First-principles data

trigonal Cu2PbSiS4 in P3221 was studied in r2SCAN+rVV10, where its formation energy equals -0.59 eV per atom. Ti5Si3C in P63/mcm was studied in DFT-r2SCAN, where its formation energy equals -0.87 eV per atom. Within DFT-HSE06, rhombohedral MoMg3O6 in R3 is found to have a formation energy of -2.45 eV per atom. Within DFT-r2SCAN, 2H-CuScO2 in P63/mmc is found to have a formation energy of -2.60 eV per atom. Within DFT-r2SCAN, rhombohedral Fe7Mn6 in R-3m is found to have a formation energy of 0.04 eV per atom. monoclinic RhMgO3 in P21/m was studied in DFT-r2SCAN, where its formation energy equals -1.66 eV per atom. cubic GaP was studied in r2SCAN+rVV10, where its formation energy equals -0.52 eV per atom. Measurements on it find a formation enthalpy of -102.5 kJ/mol (cubic, 298 K). orthorhombic V5Ge in Cmmm was studied in DFT-PBEsol, where its formation energy equals -0.21 eV per atom. monoclinic Ti5ZrMg4O16 in Cm was studied in r2SCANh, where its formation energy equals -3.26 eV per atom. Within DFT-r2SCAN, rhombohedral Co15Fe2La2 in R-3m is found to have a formation energy of -0.01 eV per atom. Within DFT-HSE06, tetragonal Cu2CaO4 in I41/a is found to have a formation energy of -1.24 eV per atom. rhombohedral Sn23PtRh36 in R3 was studied in DFT-r2SCAN, where its formation energy equals -0.31 eV per atom.